{"compound": "Σ11 (77-1)/(-5-57)[1-10] asymmetric tilt grain boundary in fcc Cu", "method": "r²SCAN + Landauer transport", "remark": "this method missed its lab check; a lower structure may exist; may depend on the cell's size", "Sharvin-corrected specific resistance [fΩ m²]": 0.187, "electron reflection coefficient R (mean), (771̄) side incidence [%]": 19.5, "electron reflection coefficient R (mean), (5̄5̄7) side incidence [%]": 15.7, "Landauer conductance per unit area [×10¹⁵ S/m²]": 0.9419}